Computed values

HCO adsorbed on Rh(111) precovered with 9.9 CO per nm², 1.01 nm² cell; rev-vdW-DF2; shortest C-Rh distance (adsorbate C, surface Rh) 2.11 angstrom; shortest O-Rh distance (adsorbate O, surface Rh) 2.07 angstrom; d(C–H) in the adsorbate 1.11 angstrom; d(C–O) in the adsorbate 1.28 angstrom